DFT results

Compound  Case  observed  Theory  low-frequency dielectric constant
wurtzite lithium bromide  4.5 GPa  LiBr (NaCl type, Fm-3m) at ambient pressure: static permittivity 13.2 (infrared reflectivity oscillator fit)  DFT (LDA)  4